DFT results

## CuAu2Zn [P4/mmm]
HSE06 results
remark: doubtful
average electron speed at the Fermi level: 11.48 10⁵ m/s

## trigonal Cu2ThSb2 [P-3m1]
r²SCAN+D3(BJ)-ATM+SOC results
density of states N(E) averaged over approximately E_F ± 0.2 eV: 0.094 states/eV per atom

## trigonal CsGaAsH [P3m1]
PBEsol results
lowest q = 0 optical phonon frequency ν_opt (minus sign if imaginary): 66.36 cm-1

## orthorhombic HfRhNiCu [Pmmm], +1.6% (001) biaxial strain, out-of-plane dimension fixed
PBEsol results
lowest q = 0 optical phonon frequency ν_opt (minus sign if imaginary): 129.2 cm-1